Calculated properties

Task: estimate the ωB97M-V/SMD//B3LYP-D4 result for the aqueous-phase hydrolysis of the Si-Ge linkage by water in the SiF3-Ge(SiH3)3 cluster representing SiGe (+3 explicit H2O, pure H2O, associative) (remark: this method missed its lab check; the change with temperature is unreliable; ωB97M-V's barriers for Ge and SiGe are far above those from measured etch rates).
Answer: Gibbs energy barrier at 80 °C (largest rise from the reactants or any minimum reached first) 63.9 kJ/mol, log10 of the Eyring rate per bond in s⁻¹ (80 °C, in pure water) 3.4, Gibbs energy barrier at 160 °C (largest rise from the reactants or any minimum reached first) 77.7 kJ/mol and log10 of the Eyring rate per bond in s⁻¹ (160 °C, in pure water) 3.6

Task: estimate the ωB97M-V/SMD//B3LYP-D4 result for NH4⁺-assisted cleavage by F⁻ of the Si–Ge bond in a Si(GeH3)2(OH)-GeH3 cluster representing SiGe in water (microsolvated by 3 additional H2O, c(preassociated etchant) = 1 mol/L, associative path) (remark: this method missed its lab check; the change with temperature is unreliable; ωB97M-V's barriers for Ge and SiGe are far above those from measured etch rates).
Answer: Gibbs energy barrier at 80 °C (largest rise from the reactants or any minimum reached first) 56.2 kJ/mol and log10 of the Eyring rate per bond in s⁻¹ (80 °C, 1 mol/L of preassociated etchant) 4.5

Task: estimate the ωB97M-V/SMD//B3LYP-D4 result for the aqueous GaCl2(H2O)-OGa(OH)2(H2O) + HCl reaction (Ga–O cleavage, Ga2O3 cluster model) (3 additional explicit water molecules, 1 M preassociated etchant, incoming ligand binds to the metal first) (remark: this method missed its lab check; the change with temperature is unreliable; the metal has fewer neighbors than in many solids, so may react far more easily than its film; the metal may hold too few waters; ωB97M-V's barriers on metals are below measured ones; forms with a further bridge, which can be much lower, were left out).
Answer: Gibbs energy barrier at 80 °C (largest rise from the reactants or any minimum reached first) 35.6 kJ/mol and log10 of the Eyring rate per bond in s⁻¹ (80 °C, 1 mol/L of preassociated etchant) 7.6

Task: estimate the ωB97M-V/SMD//B3LYP-D4 result for the aqueous cleavage of the Si-C bond of SiF3-C≡CH (a cluster model of a low-k film, as made or after a plasma) by OH⁻ (3 extra explicit H2O, [etchant] = 1 M, associative pathway) (remark: this method missed its lab check; the change with temperature is unreliable).
Answer: Gibbs energy barrier at 80 °C (largest rise from the reactants or any minimum reached first) 84.7 kJ/mol and log10 of the Eyring rate per bond in s⁻¹ (80 °C, 1 mol/L of etchant) 0.3